Simulation summary

4H-SiC (P63mc), C on Si's site next to P on Si's site, 4H polytype, charge 0, spin 1/2, on the quasi-cubic site of Si and the quasi-cubic site of Si, about C1 symmetry
functional: r²SCAN on HSE06 geometries
remark: this charge is never the stable one
net unpaired spin on all carbon atoms combined: 0.74 electrons
net unpaired spin on all phosphorus atoms combined: 0.01 electrons
net unpaired spin on all silicon atoms combined: 0.26 electrons